Calculations on the product complex of the gas-phase ligand exchange Ni(acac)2 + SiH2I2 → Ni(acac)I + SiH2IOC(CH3)(CHC(CH3)(O)) (triplet; acac: acetylacetonate) with ωB97M-V//ωB97X-D3(BJ) (remark: not checked against measurements; a ground state's spin is unsure) yield an enthalpy at 298 K relative to the separated reactants of -98.8 kJ/mol.
Calculations on the F–Be complex (F_C–Be_Si) in 4H-SiC (polytype: 4H, defect charge: 0, total spin: 1/2, Si site: hexagonal, C site: quasi-cubic, approx. defect point group: C1) with DD-PBE0 on HSE06 geometries (remark: this charge is never the stable one) yield a net spin on all the Be atoms of 0.02 electrons, a net spin on all the C atoms of 0.20 electrons, a net spin on all the F atoms of 0.11 electrons and a net spin on all the Si atoms of 0.66 electrons.
With HSE06, we obtain for Mg on C's site in C in Fd-3m (net spin 3 μB at charge +1 and 2 μB at charge 0) (remark: such values missed their lab check) a relaxation energy (charge +1, from the geometry of charge 0) of 0.15 eV, a Huang Rhys factor (charge +1, from the geometry of charge 0) of 1.7, an effective phonon energy (charge +1, along the +1/0 configuration coordinate) of 87 meV, a relaxation energy (charge 0, from the geometry of charge +1) of 0.15 eV, a Huang Rhys factor (charge 0, from the geometry of charge +1) of 1.6 and an effective phonon energy (charge 0, along the +1/0 configuration coordinate) of 91 meV.
Calculations on an M-phase (P21/c) Hf₀.₅Zr₀.₅O₂ (001) film with 6 layers of metal ions and vacuum on both sides (Hf and Zr in alternate planes, 2×1 cell, bare, doped with 1 Y for Hf and 1 interstitial H per 53 Å² cell, dopants in the second cation layer at the face with the lower vacuum level before doping) with one-shot HSE06 on r2SCAN+rVV10 orbitals and geometries (remark: not checked against measurements; includes a move of the H to the surface; the k-mesh can miss a band edge) yield an ionisation energy (face with the higher vacuum level before doping) of 8.86 eV, an ionisation energy (face with the lower vacuum level before doping) of 7.00 eV, an electron affinity (face with the higher vacuum level before doping) of 3.81 eV, an electron affinity (face with the lower vacuum level before doping) of 1.95 eV and a calculated band gap (counting any surface states) of 5.0 eV.
Calculations on IrCl(CO)₃* → IrCl(CO)₂* + CO* over IrAl(110) terminated by Al and Ir, H precoverage 7.8 nm⁻² (periodic surface cell of 1.02 square nanometres) with harmonic transition-state theory on optB88-vdW//rev-vdW-DF2 (remark: the same calculation in rev-vdW-DF2 missed its lab check on clean surfaces' barriers; the layer rearranges into a higher form than its reference, and a lower one may exist; may be too fast, as any rise to the separated fragments isn't counted; further bonds break past the saddle) yield a log10 of the reaction probability per collision from the gas (300 °C, if the layer doesn't block it) of 0.0.
With LAK on r2SCAN geometries, we obtain for an O atom (bonded to 1 In and 3 Ga; to 1 In and 2 Ga without the defect; 2.34 Å from the defect) at an O vacancy (charge +2; the missing O was bonded to 3 Ga; nearest metals Ga at 2.0 Å, Ga at 2.1 Å, Ga at 2.2 Å, In at 3.2 Å and Ga at 3.7 Å) in amorphous In-Ga oxide (In:Ga = 1:2) (remark: such values missed their lab check; a learned potential made the glass; includes a lasting rearrangement of the glass) a quadrupole coupling C_Q of ¹⁷O of 3.87 MHz.
With RPBE, we obtain for Cl substituting for Al at the coincidence interface of Al₃Sc(111) with N-terminated wurtzite AlN(0001̄) (solute coverage 1 atom per 1.16 nm², 4:13 coincidence cell, 13.9° rotation, AlN strained 3.2% and 3.2%) (remark: the same calculation in r2SCAN missed its lab check; an idealized interface, with no sites tried inside the AlN; the conductor would break within itself first; the fracture surfaces are metastable) a Rice-Wang change in the work of separation per solute atom (negative if embrittling) (solute on the Al3Sc fracture surface) of -2.22 eV.
With HSE06, we obtain for the In–In complex (In_Sn–In_Sn) in rutile SnO₂ in P4₂/mnm (charge -1, spin 1/2, about Cs symmetry, nucleus: Sn with 6 O at 2.05 to 2.08 Å, 4.76 Å from the atom with the most spin, mean of 2 alike) (remark: the isotropic part lacks core polarization) an isotropic ¹¹⁹Sn hyperfine coupling a of 15.4 MHz and an axial ¹¹⁹Sn hyperfine coupling b (A∥ = a + 2b) of -0.96 MHz.